Computed values

## K$_{2}$LiAgPbO$_{4}$ (Cm)
r²SCAN results
mean distance from the Ag site to its 4 nearest neighbours: 2.330 Å

## La$_{3}$AgO$_{6}$ (P2/m)
r²SCAN results
mean distance from the Ag site to its 4 nearest neighbours: 2.005 Å

## ordered AgAl$_{0.5}$Ga$_{0.5}$Te$_{2}$ (Pc)
HSE results
mean distance from the Ag site to its 4 nearest neighbours: 2.803 Å